First-principles data

## Al3NPAs (Cm)
HSEsol results
computed band gap: 0.68 eV

## Al2B3N5 (R3m), under 20 GPa pressure
PBEsol results
computed band gap: 2.33 eV

## PdMoTa2 (P4/mmm)
HSE06 results
computed band gap: 0.00 eV

## Ca4SSe3 (Cmmm), -3.6% biaxial strain in the (001) plane
HSE06 results
computed band gap: 2.77 eV

## CuGe2P3 (Cm)
HSEsol results
remark: doubtful
computed band gap: 0.49 eV
lab value: CuGe2P3 (phase not stated): band gap = 0.9 eV (298 K)

## InSbS4 (C2/m)
PBEsol results
computed band gap: 0.46 eV

## GaRhRuTa (F-43m), at the lattice parameters of ZrRuRhGa
TPSS results
computed band gap: 0.00 eV

## Ca4SeSF4 (C2/m)
HSE06 results
computed band gap: 4.21 eV

## SnAl2SrSi (I4mm)
HSE06 results
remark: doubtful: it relaxed to a cell whose proportions differ from the given one's by over 8%
computed band gap: 0.00 eV

## CaInCl3 (Cmcm), on the lattice of CaInBr3
HSE12+SOC results
computed band gap: 4.45 eV

## PbSi3CGe3 (R3m)
r²SCAN results
computed band gap: 0.00 eV

## In5NP2As2 (R3m)
HSE06 results
computed band gap: 0.00 eV